First-principles data

With DFT-r2SCAN, we obtain for a Ba-for-Sr substitution (BaSr) in tetragonal strontium carbide (1 of 8 replaced) a substitution energy E$_{sub}$ of 0.35 eV.
With DFT (LDA), we obtain for a B-for-C substitution (BC) (site 2 of 2) in Si$_{2}$CGe (R3m, no. 160) (1 of 8 replaced) (remark: doubtful: it includes the strain energy of another functional's geometry) a substitution energy E$_{sub}$ of -0.92 eV.
With DFT-PBEsol, we obtain for Hf substituting for Sc in LiSc2Ga2 (P4/mbm) (1 in 12) (remark: doubtful: it includes the strain energy of another functional's geometry) a substitution energy E$_{sub}$ of 0.32 eV.
Calculations on a S-for-N substitution (SN) in wurtzite gallium nitride (P6$_{3}$mc, no. 186) (1 of 18 replaced) with DFT-PBEsol yield a substitution energy E$_{sub}$ of 2.43 eV.
Calculations on an O-for-N substitution (ON) (next to 3 Hf and 3 Zr) in HfZr$_{2}$CN$_{2}$ (P3m1, no. 156) (1 of 8 replaced) with DFT-PBEsol yield a substitution energy E$_{sub}$ of -1.45 eV.
With DFT-PBE, we obtain for Ba substituting for Cs in CsK3Cl4 (C2/m) (1 in 4) a substitution energy E$_{sub}$ of 0.73 eV.
Calculations on an I-for-S substitution (IS) in La$_{4}$Se$_{3}$S (Pm$\bar{3}$m, no. 221) (1 of 4 replaced) with PBE+D3 (remark: doubtful: it includes the strain energy of another functional's geometry) yield a substitution energy E$_{sub}$ of 1.78 eV.
With optB88-vdW, we obtain for a Nb-for-W substitution (NbW) (site 2 of 4) in W$_{4}$SeTe$_{7}$ (P3m1, no. 156) (1 of 12 replaced) (remark: doubtful: it includes the strain energy of another functional's geometry) a substitution energy E$_{sub}$ of -1.24 eV.
With DFT-r2SCAN, we obtain for a Te-for-I substitution (TeI) (3-fold site) in Cr$_{5}$P$_{4}$I$_{4}$ (P3m1, no. 156) (1 of 8 replaced) (remark: doubtful: it includes the strain energy of another functional's geometry) a substitution energy E$_{sub}$ of 0.86 eV.
Calculations on Te substituting for S in HfSnSSe3 (P3m1) (1 in 4) with PET-OMat-S+D3(BJ) (machine-learned potential) yield a substitution energy E$_{sub}$ of 0.77 eV.
Calculations on Sr substituting for Na in monoclinic NaOH (P21/m) (1 in 16) with DFT-PBE (remark: doubtful: it includes the strain energy of another functional's geometry) yield a substitution energy E$_{sub}$ of -1.01 eV.
With RPBE, we obtain for N substituting for O (next to 1 Ti and 2 Zr) in ZrTiO4 (Pmc21) (1 in 16) (remark: doubtful: it includes the strain energy of another functional's geometry) a substitution energy E$_{sub}$ of 5.11 eV.
With DFT-PBEsol, we obtain for Zn substituting for Al in CaLaAlO4 (I4mm) (1 in 5) a substitution energy E$_{sub}$ of 6.43 eV.
With DFT-PBE, we obtain for an Al-for-Si substitution (AlSi) (site 4 of 5) in SnSi$_{5}$Ge$_{6}$ (Pm, no. 6) (1 of 10 replaced) a substitution energy E$_{sub}$ of 0.22 eV.
With DFT-PBE, we obtain for a P-for-Ge substitution (PGe) (site 9 of 15) in SnGe$_{15}$ (Cm, no. 8) (1 of 30 replaced) a substitution energy E$_{sub}$ of 0.42 eV.
Calculations on a Bi-for-Zn substitution (BiZn) in MgZnO$_{2}$ (R$\bar{3}$m, no. 166) (1 of 8 replaced) with DFT-PBEsol yield a substitution energy E$_{sub}$ of 4.13 eV.